formula & symmetry & system & functional & remark & result & experiment \\
\hline
Al$_{2}$BiBO$_{6}$ & C2 & - & PBEsol & - & mean distance from B to its 3 nearest neighbours 1.478 Å; mean distance from Al to its 3 nearest neighbours 1.769 Å & - \\
Mg2YSi2 & P4/mmm & - & PBEsol & - & density of states within about 0.4 eV of the Fermi level 0.344 states/eV per atom & - \\
NiC2N2Se2 & C2/m & - & BEEF-vdW & - & hole mass (harmonic mean over directions) 0.789 m_e; largest spin moment on one atom 1.286 μB & - \\
orthorhombic Ba$_{2}$HgSb$_{2}$ & Cmc2$_{1}$ & (100) facet, 9.7 Å slab & r²SCAN & - & calculated smallest direct gap 1.072 eV & - \\
orthorhombic Ni$_{5}$Si & Cmmm & - & PBEsol & - & lattice constant a 3.497 Å; lattice constant b 10.22 Å; lattice constant c 3.477 Å & - \\
tetragonal MgRu$_{4}$FeGa$_{2}$ & P4/mmm & neutral antisite Mg on the Ga sublattice (8-fold site), 32-atom supercell, referenced to the pure elements & SevenNet-l3i5 (machine-learned potential) & not the ground state & formation energy 1.2 eV & - \\
orthorhombic Sc$_{2}$Se$_{3}$ & Fddd & (001) facet, 22.8 Å slab & r²SCAN+D3(BJ) & - & electron affinity 4.3 eV & - \\
rutile GeO$_{2}$ & P4$_{2}$/mnm & - & r²SCAN & - & calculated band gap 2.4 eV & band gap 4.68 eV (rutile) \\
rhombohedral Co$_{3}$Ge$_{2}$ & R$\bar{3}$m & (10$\bar{1}$1) facet, 16.6 Å slab & PBEsol & - & net magnetic moment 0.3 μB per atom & - \\
tetragonal Ca$_{2}$MgPt$_{4}$Si$_{3}$ & P$\bar{4}$m2 & - & MS-B86bl & - & density of states within about 0.4 eV of the Fermi level 0.495 states/eV per atom & - \\
Zn7S4Te3 & R3m & neutral Zn vacancy (site 3 of 7), 42-atom cell & PBEsol & doubtful: the moment doesn't fit the electron count, so bands are partly filled on this k-mesh & calculated widest gap near the Fermi level 0.903 eV; calculated gap between filled and empty levels 0.000 eV & - \\
monoclinic N$_{2}$H$_{3}$I$_{3}$ & P2$_{1}$/m & - & HISS & - & calculated widest gap near the Fermi level 2.159 eV; calculated gap between filled and empty levels 2.159 eV & - \\
hexagonal ScRu$_{6}$P$_{4}$ & P$\bar{6}$m2 & neutral missing Ru atom (4-fold site), simulation box of 33 atoms & HSE06 & - & density of states within about 0.4 eV of the Fermi level 0.333 states/eV per atom & - \\
trigonal HfNb$_{7}$Al$_{2}$C$_{6}$ & P3m1 & Hg at the Al position (next to 6 Al and 6 Nb), dopant: Hg, 25% & r²SCAN & - & lattice constant a 3.159 Å; lattice constant c 24.54 Å; mean distance from the doped site to its 12 nearest neighbours 3.101 Å; change in volume per atom 0.941 % & - \\
Ru3RhPt2 & P3m1 & (11-20) surface, 6.8 Å film & r²SCAN & - & surface energy 2.9 J/m² & - \\
tetragonal GaSb & P4$_{2}$/mnm & (001) facet, 8.7 Å slab & HSE06 & - & ionization potential 5.2 eV & GaSb (F-43m): ionisation energy 4.8 eV (photoemission threshold) \\
Cu2ZnSnS4 & P-42m & neutral Cu vacancy, 32-atom cell & PBEsol & - & density of states within about 0.4 eV of the Fermi level 0.377 states/eV per atom & - \\
trigonal Mg$_{3}$RhPt$_{2}$ & P$\bar{3}$m1 & (10$\bar{1}$0) facet, 3.8 Å slab & HSE06 & - & calculated band gap 0.0 eV & - \\
Mg5Zr4 & I4/mmm & (100) surface, 9.8 Å film & LDA & doubtful: it includes the strain energy of another functional's geometry & surface energy 1.1 J/m² & - \\
SrLa2P2N6 & P-1 & - & HSE06 & - & calculated widest gap near the Fermi level 3.413 eV; calculated gap between filled and empty levels 3.413 eV & - \\
Al4InAs2Sb3 & Cm & - & PBEsol & - & formation energy -0.2 eV per atom & - \\
orthorhombic In$_{3}$Ga$_{2}$AsSb$_{4}$ & Imm2 & - & HSE06 & - & calculated band gap 0.2 eV & - \\
cubic LaAgZn$_{2}$ & Fm$\bar{3}$m & (110) facet, 12.1 Å slab & HSE06 & - & calculated band gap 0.0 eV & - \\
orthorhombic La$_{2}$Cu$_{2}$Ga & Immm & (100) facet, 6.4 Å slab & PBEsol & - & surface energy 1.1 J/m² & - \\